DFT results

At the r²SCAN+rVV10 level, the band of the symmetric Si-O stretch of O bonded to two Si (mixed with the Si-C stretch of CH2 bonded to C and Si; the lower in wavenumber of 2 such; one mode per cell) at the reacting site after the step O-H* + O-Si(nPr)Cl2* → (O)2Si(nPr)Cl* + HCl (earlier: Si(nPr)Cl3 binds at O-H and loses Cl as HCl) on amorphous SiO2 with 4.1 OH per nm² (1.5 nm² cell) (remark: such values missed their lab check in r2SCAN+rVV10; one small patch, and a learned potential made the glass; the product may have lower forms; less sure, as it couples to atoms that were held) shows a wave number (harmonic) of 702 cm-1 and a harmonic band position after H → D exchange of 645 cm-1.

According to LC-ωPBE-D3(BJ)/SMD//B3LYP-D4, the formation of Si(OH)3(CH2NH2) and SiH3(OH) from Si(OH)2(OSiH3)(CH2NH2) and H2O in aqueous solution (undissociated molecules at 1 mol/L in pure water, no explicit solvent) (remark: checked against only a few measurements) has a reaction Gibbs energy ΔrG at 25 °C of 8.6 kJ/mol.

According to r2SCAN meta-GGA, an O atom (bonded to 3 In and 1 Zn; 3.18 Å from the defect) at interstitial H (charge -1; as a hydroxyl; nearest metals In at 2.6 Å, In at 2.7 Å, In at 2.7 Å, In at 3.0 Å and In at 3.1 Å) in amorphous In-Ga-Zn oxide (In:Ga:Zn = 4:1:1) (remark: such values missed their lab check; a learned potential made the glass; it may ionize in a larger cell; metals trap two of the electrons, and in HSE06 such forms are almost never as stable as charge +1) has a ¹⁷O quadrupolar coupling constant C_Q of 2.43 MHz and an EFG tensor asymmetry of 0.44.

At the r²SCAN+rVV10//rev-vdW-DF2 level, Al(N(CH3)2)(iPr-amd) adsorbed on Al/Cu-terminated θ-CuAl2(101) (iPr-amd: N,N'-diisopropylacetamidinate) (remark: the same calculation in rev-vdW-DF2 missed its lab check) shows a formation energy ΔEf with respect to solid aluminum and gaseous CH4, NH3 and H2 of 6.13 eV.